Computed values

- monoclinic hafnium oxide, (Mg(Hf) + Sc(Hf)) complex, charge 0, spin 1/2, about C1 symmetry, nucleus: Sc with 7 O at 2.10 to 2.28 Å, part of the defect, 2.28 Å from the atom with the most spin: r2SCAN on HSE06 geometries (remark: transition-metal guests' couplings missed their lab check) Fermi contact hyperfine coupling of ⁴⁵Sc -5.46 MHz, anisotropic hyperfine constant b of ⁴⁵Sc (A∥ = a + 2b) 0.74 MHz
- monoclinic zirconia, (F(O) + Sc(Zr)) complex, charge +1, spin 1/2, on the O site with 3 Zr at a mean 2.09 Å, about C1 symmetry, nucleus: Sc with 6 O at 2.08 to 2.22 Å and 1 F at 2.19 Å, part of the defect, 2.16 Å from the atom with the most spin: PBEsol on HSE06 geometries (remark: transition-metal guests' couplings missed their lab check) Fermi contact hyperfine coupling of ⁴⁵Sc -7.11 MHz, anisotropic hyperfine constant b of ⁴⁵Sc (A∥ = a + 2b) -0.20 MHz
- 4H-silicon carbide, (Sc(Si) + O(i)) complex, 4H polytype, charge 0, spin 1/2, on the quasi-cubic site of Si, about Cs symmetry, nucleus: Sc with 1 O at 2.03 Å and 5 C at 2.08 to 2.77 Å, part of the defect, 2.42 Å from the atom with the most spin: r2SCAN on HSE06 geometries (remark: transition-metal guests' couplings missed their lab check) Fermi contact hyperfine coupling of ⁴⁵Sc -19.6 MHz, anisotropic hyperfine constant b of ⁴⁵Sc (A∥ = a + 2b) 5.71 MHz
- orthorhombic disilicon dinitride oxide (Si2N2O) (space group Cmc21, orthorhombic), Sc(Si), charge +1, spin 1, about C1 symmetry, nucleus: Sc with 1 O at 1.85 Å and 4 N at 1.97 to 2.87 Å, part of the defect, 2.17 Å from the atom with the most spin: r2SCAN on HSE06 geometries (remark: transition-metal guests' couplings missed their lab check) Fermi contact hyperfine coupling of ⁴⁵Sc -16.2 MHz, anisotropic hyperfine constant b of ⁴⁵Sc (A∥ = a + 2b) 0.79 MHz
- wurtzite aluminum nitride (space group P63mc, hexagonal), (Sc(Al) + H(i)) complex, charge 0, spin 1/2, about Cs symmetry, nucleus: Sc with 1 H at 2.03 Å and 4 N at 2.05 to 2.11 Å, part of the defect, 2.03 Å from the atom with the most spin: HSE06 (remark: transition-metal guests' couplings missed their lab check; this charge is never the stable one) Fermi contact hyperfine coupling of ⁴⁵Sc -17.0 MHz, anisotropic hyperfine constant b of ⁴⁵Sc (A∥ = a + 2b) 12.2 MHz
- rocksalt magnesium oxide, (Ga(Mg) + Sc(Mg)) complex, charge -1, spin 1/2, about C2v symmetry, nucleus: Sc with 6 O at 2.15 to 2.32 Å, part of the defect and with the most spin: DD-PBE0 on HSE06 geometries (remark: transition-metal guests' couplings missed their lab check; the orbital term is left out, and may be large) Fermi contact hyperfine coupling of ⁴⁵Sc -101 MHz, anisotropic hyperfine constant b of ⁴⁵Sc (A∥ = a + 2b) -36.3 MHz
- wurtzite gallium nitride, (Sc(Ga) + Va(Ga)) complex, charge -1, spin 1, about Cs symmetry, nucleus: Sc with 4 N at 1.97 to 2.16 Å, part of the defect, 4.56 Å from the atom with the most spin: DD-PBE0 on HSE06 geometries (remark: transition-metal guests' couplings missed their lab check) Fermi contact hyperfine coupling of ⁴⁵Sc -0.63 MHz, anisotropic hyperfine constant b of ⁴⁵Sc (A∥ = a + 2b) 0.81 MHz